product complex (PC) for the ligand exchange AlH(CH₃)₂(g) + SiH₂Cl₂(g) → AlH(CH₃)Cl(g) + SiH₂ClCH₃(g), singlet / r2SCAN-D4//ωB97X-D3(BJ) (remark: not checked against measurements) / enthalpy at 298 K with respect to the infinitely separated reactants -124.7 kJ mol⁻¹